Computed values

Q: What does rev-vdW-DF2//r²SCAN+rVV10 give for tetrakis(ethylmethylamido)hafnium adsorbed on amorphous WO3 with 4.1 OH/nm² (model of the native oxide on W) (lateral cell area: 1.46 nm²) (remark: not checked against measurements; one patch of a glass that a learned potential made)?
A: The E_ads of the molecule (negative = bound) is -1.57 eV.

Q: What does r²SCAN+rVV10 give for MoCl5 adsorbed on a full inhibitor layer of acetylacetone (enol) (bound by Hacac → C5H7O2* + ½ H2; 2.7 per nm²), less one molecule per cell, on clean (111) surface of copper (lateral cell area: 1.48 nm²) (remark: not checked against measurements)?
A: The E_ads of the molecule (negative = bound) is -4.31 eV.

Task: estimate the optB88-vdW//r²SCAN+rVV10 result for MoCl5 adsorbed on a full inhibitor layer of dichlorodimethylsilane (bound by SiMe2Cl2 → SiC2H6* + 2 Cl*; 2.0 per nm²) on clean (110) surface of tungsten (lateral cell area: 1.48 nm²) (remark: not checked against measurements; the inhibitors move aside, over an unknown barrier).
Answer: E_ads of the molecule (negative = bound) -2.35 eV

Q: What does rev-vdW-DF2//r²SCAN+rVV10 give for butanal adsorbed on bare TiN(100) (1.16 nm² cell) (remark: not checked against measurements)?
A: The E_ads of the molecule (negative = bound) is -1.19 eV.